Computed values

r2SCAN molecular dynamics run on AlN(0001) covered with ¾ F per top-layer Al, recoil ejection of AlF2 from the surface, AlF2 (bridging ligands included) given a 18.94 eV kick normal to and out of the surface, 3 Al-N and 2 F-Al bonds to the surface, Al lying 1.69 Å below the top atom, 1.00 nm² lateral cell, 0 K, one MD run finished: normal component of the AlF2 kinetic energy after 7.31 fs = 16.28 eV, normal component of the AlF2 kinetic energy after 15.2 fs = 12.08 eV, normal component of the AlF2 kinetic energy after 23.63 fs = 8.94 eV, normal component of the AlF2 kinetic energy after 35.3 fs = 6.56 eV, normal component of the AlF2 kinetic energy after 47.17 fs = 5.00 eV, normal component of the AlF2 kinetic energy after 60.28 fs = 3.47 eV